formula, case, method, remark, relative decrease in lattice thermal conductivity κL at 300 K [%], added lattice thermal resistivity Δ(1/κL) at 300 K [m K/kW]
zinc-blende SiC, "Ni in an interstitial position (Ni_i), defect conc. 1E20/cm³, charge 0", HSE06 (partly with r2SCAN force constants) + T-matrix and Boltzmann transport, the same calculation in r2SCAN missed its lab check; may not be converged in the phonon mesh, 55, 2.2
monoclinic Ga2O3, "O-site As (As_O), three-coordinate oxygen site (two Ga_tet neighbors), defect charge -1, As relaxed off-center, electron–phonon scattering not included, 1 × 10²⁰ defects per cm³, isotropic average", PBEsol (partly with r2SCAN force constants) + T-matrix and Boltzmann transport, "the same calculation in r2SCAN missed its lab check on dopants that give free carriers; the defect's scattering is probably a little low; probably a little high, from the phonon mesh", 25, 20
Si, "Mg in an interstitial position (Mg_i), N_defect = 1e20 cm^-3, charge state +2, free-carrier scattering omitted", r2SCAN + T-matrix and Boltzmann transport, this method missed its lab check on dopants that give free carriers, 30, 2.6
AlN, "Al-site Mg (Mg_Al), q = -1, defect density 1×10²⁰ cm⁻³, without phonon-carrier scattering, orientational average", HSE06 (partly with r2SCAN force constants) + T-matrix and Boltzmann transport, the same calculation in r2SCAN missed its lab check on dopants that give free carriers; the defect's scattering is probably a little low, 19, 0.70